* GePTe₃ (P2₁/m): revTPSS density of states within about 0.4 eV of the Fermi energy 0.449 states/eV per atom
* AlCo₂Ir (P4/mmm), (110) facet, film thickness 5.5 Å: r2SCAN+rVV10 magnetic moment per atom 1.1 Bohr magnetons per atom
* Pd₁₄MgSb (P4/mmm), substitutional Cd on the Pd site (Cd_Pd) (site 1 of 5), substituted fraction x = 1/28: r2SCAN unit cell dimension a 5.629 Å, lattice parameter c 7.770 Å, average bond length at the dopant site (12 nearest neighbors) 2.808 Å, per-atom volume change ΔV/V_0 0.853 %
* Ag₂CaSe₂ (P3̄m1), substitutional Bi on the Ca site (Bi_Ca), substituted fraction x = 1/6: PBEsol ΔE_sub 4.4 eV
* RhZrAs (Pnma), (010) facet, film thickness 5.9 Å: HSE06 density of states within about 0.2 eV of the Fermi energy 0.367 states/eV per atom
* IrLiCs₂Br₆ (P3̄m1), (112̄0) facet, film thickness 14.9 Å: TASK computed lowest direct band-gap energy E_dir 2.207 eV
* Pb8Te (I4/mmm): r2SCAN computed energy gap 0.0 eV
* Cd5Se3Te2 (R3m), (010) surface, 8.8 Å film: AM05 electron affinity 3.9 eV
* BaSrCuSi2O7 (P21): r2SCAN heat of formation -2.8 eV per atom
* NiPtC₆N₆ (Fm3̄m), neutral C on the N site (C_N), supercell size: 28 atoms: r2SCAN average displacement of first-nearest-neighbor atoms away from the defect site -0.072 Å, max. displacement of host atoms 0.072 Å
* GaNi₈Pt₂ (C2/m): HISS computed energy gap 0.0 eV
* CrV₃ (P4/mmm): HISS computed energy gap 0.0 eV